Calculated properties

Formula & Symmetry & System & observed & Method & Remark & Result \\
\hline
tetragonal CaGeN2(110) surface & I-42d & 7.7 Å film & - & PBE+D3(BJ) & - & E_vac − E_VBM 4.3 eV \\
trigonal Ga2NAs & P3m1 & - & - & PBE & - & average volume per atom 17 Å3/atom \\
6H-ZnS & P63mc & Al substituting for Zn (site 3 of 3), 1 in 18 & - & PBE & - & lattice parameter along the a axis 3.867 Å; lattice parameter c 18.98 Å; average nearest-neighbor distance at the 4-coordinate dopant site 2.316 Å; volumetric strain based on volume per atom 1.577 % \\
hexagonal Li2AuP(0001) surface & P6_3/mmc & 11.7 Å film & - & PBEsol & - & DOS near E_F (about ±0.2 eV) 0.081 states/eV per atom \\
monoclinic Sn2Si2Ge3C(010) surface & Cm & 7.8 Å film & - & PET-MAD-S 1.6 (machine-learned potential) & - & surface energy γ 0.6 J m⁻² \\
orthorhombic ordered Hf0.25Zr0.5Ti0.25O2 & Amm2 & - & - & PBEsol & doubtful & electron effective mass m* 1.33 mₑ \\
rhombohedral ScAlO3 (scandium orthoaluminate) & R3c & - & ScAlO3 (perovskite, Pnma): density 4.28 g/cm³ & PBE & - & lattice parameter along the a axis 5.111 Å; lattice parameter c 13.32 Å; mass density 3.963 g/cm3; mean NN distance 1.928 Å; shortest interatomic distance d_min 1.891 Å \\
trigonal MgAl2H8 (magnesium aluminium hydride) & P-3m1 & 2D sheet, 1 layer & - & HSEsol & - & conduction band minimum below the vacuum level 2.8 eV \\
rhombohedral Ti2CN(10-10) surface & R-3m & 3.5 Å film & - & r2SCAN & - & surface energy γ 2.9 J m⁻² \\
tetragonal SrNi2Ge2(100) surface & I4/mmm & 4.2 Å film & - & PBE & - & E_vac − E_F 3.6 eV \\
Fe (elemental iron) & - & (110)-cut slab, about 10 Å thick, with Ru for the outermost Fe & - & PBEsol & - & E_vac − E_F 5.3 eV \\
hexagonal InS (indium(II) sulfide) & P6_3/mmc & 2D sheet, 4 layers & - & PBE+D3(BJ) & - & conduction band minimum below the vacuum level 4.8 eV \\
In2Ga3AlP6 & P3m1 & neutral Ga vacancy (site 3 of 3), 36-atom cell, from the pure elements & - & r2SCAN+D3(BJ) & doubtful: it includes the strain energy of another functional's geometry & formation energy 5.0 eV \\
orthorhombic ordered Ga0.125Al0.875 & Cmmm & Zn substitutional on Ga (ZnGa), 1 in 4 & - & PBEsol & - & ΔE_sub 0.1 eV \\
orthorhombic magnesium silicon nitride(100) surface & - & 10.6 Å film & - & PBE0@PBE & - & E_vac − E_VBM 6.1 eV \\
Si & C2/m & (110) surface, 10.2 Å film, hydrogen-capped & - & LDA & doubtful: it includes the strain energy of another functional's geometry & surface energy referenced to the bulk and molecular H2 -0.106 J m⁻² \\
trigonal ordered W0.5Mo0.5SeTe & P3m1 & neutral antisite Mo on the Te sublattice (MoTe) (next to 3 W), 24-atom cell & - & rev-vdW-DF2 & - & net magnetic moment of the simulation cell (spin only) 2.001 μ_B; maximum site-projected spin moment 1.164 μ_B \\
tetragonal Ga2S2Te(100) surface & I4_1md & 10.8 Å film & - & PBE+D3(BJ) & doubtful: the cell's symmetry or starting geometry may have kept it from a lower structure & calculated band gap 0.0 eV \\
TiAu4 & I4/m & Ta substituting for Ti, 25% Ta & - & r2SCAN & doubtful & DOS near E_F (about ±0.4 eV) 0.548 states/eV per atom \\
rhombohedral ordered Ga0.2Al0.8As(11-20) surface & R3m & 4.1 Å film & - & LDA & - & E_vac − E_VBM 5.6 eV \\
MoSeS & Pm & sheet, 2 layers & - & HSE06@PBE & doubtful & E_vac − E_VBM 5.3 eV \\
epsilon-GaTe & P-6m2 & sheet, 1 layer & - & r2SCAN+D3(BJ) & - & conduction band minimum below the vacuum level 3.7 eV \\
trigonal ordered Mg0.25Zn0.75O & P3m1 & neutral antisite Mg on the Zn sublattice (MgZn) (site 1 of 6), 48-atom cell, from the pure elements & - & MACE-MPA-0 (machine-learned potential) & - & formation energy -2.4 eV \\
B1 zirconium(III) nitride(001) surface & - & 9.1 Å film & - & PBEsol & - & surface energy γ 1.7 J m⁻² \\